DFT results

[LDA] Ca₆SSe₃Te₂ in C2/m, no. 12 (remark: doubtful: it includes the strain energy of another functional's geometry): ΔH_mix relative to Ca₂SeTe (R3̄m) and Ca₂SeS (R3̄m) = 18.98 meV per atom